Zn₄BeS₅ [I4̄m2]; the Wannier-Mott model (on r²SCAN's masses and permittivity) (remark: by the Wannier-Mott model); theoretical binding energy of the exciton associated with the optical gap 0.07 eV
PbB₂Se₄ [P2₁/c]; the Wannier-Mott model (on r²SCAN's masses and permittivity) (remark: by the Wannier-Mott model); theoretical binding energy of the exciton associated with the optical gap 0.06 eV
BaRh2Si9 [C2/c]; the Wannier-Mott model (on r²SCAN's masses and permittivity) (remark: by the Wannier-Mott model); theoretical binding energy of the exciton associated with the optical gap 0.00 eV
ZnBe₃Se₄ [I4̄2m]; the Wannier-Mott model (on r²SCAN's masses and permittivity) (remark: by the Wannier-Mott model); theoretical binding energy of the exciton associated with the optical gap 0.08 eV